Simulation summary

Formula & Symmetry & Functional & Elastic stiffness C11 [GPa] & Elastic stiffness C12 [GPa] & Elastic stiffness C13 [GPa] & Elastic stiffness C33 [GPa] & Elastic stiffness C44 [GPa] \\
\hline
Ti3Nb3GeSi2 & P-62m & r2SCAN & 293 & 107 & 130 & 250 & 105 \\